First-principles data

Within r2SCAN, the Mössbauer hyperfine parameters of 119Sn in orthorhombic Mg<sub>5</sub>Sn<sub>2</sub>Si<sub>2</sub> (space group Cmce) is found to have a Sn Mössbauer isomer shift with respect to CaSnO<sub>3</sub> or SnO<sub>2</sub> of 2.35 mm/s, an electric quadrupole splitting at the tin nucleus of 1.56 mm/s, an EFG V<sub>zz</sub> (Sn) of -18.7 ×10²¹ V/m² and a Sn-site field-gradient asymmetry parameter of 0.26.
orthorhombic NaCaVO<sub>4</sub> (space group Cmcm) was studied in r2SCAN, where its splitting of the top two valence bands equals 0.00 eV.
rhombohedral YbAmO<sub>4</sub> (space group R-3m) was studied in r2SCAN, where its magnetisation μ<sub>0M</sub> equals 0.47 T and its P(E<sub>F</sub>) equals 100 %.
Within r2SCAN, CaO2 (space group I4/mmm) is found to have an average Bader charge of Ca of 1.61 e and an average Bader charge of O of -0.81 e.
TmTb2Li3Se6 (space group C2/m, no. 12) was studied in r2SCAN, where its hole effective mass perpendicular to the ab plane equals 0.35 m0, its hole eff. mass (a direction) equals 1.8 m0 and its hole eff. mass (b direction) equals 1.9 m0.
Within r2SCAN, orthorhombic Au<sub>6</sub>In<sub>5</sub> (space group Cmmm) is found to have a C<sub>abs</sub>/V of a small sphere in water (400–700 nm) of 11 μm²/μm³ and a C<sub>abs</sub>/V of a small sphere in water (700–1350 nm) of 1.8 μm²/μm³.
Within r2SCAN, ScNb3Mn8 (space group Cm) is found to have an E<sub>f</sub> of -0.1 eV per atom.
Within r2SCAN, orthorhombic YIrAl<sub>2</sub> (space group Cmcm) is found to have a reflectivity for light of wavelength 450 nm of 44 %, a reflectivity for light of wavelength 550 nm of 53 %, a reflectivity for light of wavelength 633 nm of 56 % and a reflectivity for light of wavelength 650 nm of 56 %.